First-principles data

According to r²SCAN, the double perovskite Ca$_2$FeOsO$_6$ (010) surface (film thickness 8.3 Å) (remark: doubtful: the run may have ended in a false, metastable or unconverged electronic or spin state) has a magnetization M of 0.78 Bohr magnetons per atom. According to PBEsol, the (11-20) surface of NiPt [P3m1] (8.0 Å film) has a magnetization M of 0.55 Bohr magnetons per atom. According to LDA, MoCr$_3$Rh$_4$ [No. 139] (remark: not the ground state) has a magnetization M of 0.05 Bohr magnetons per atom. According to HSE06, UV$_2$O$_6$ [No. 162] has a magnetization M of 0.44 Bohr magnetons per atom.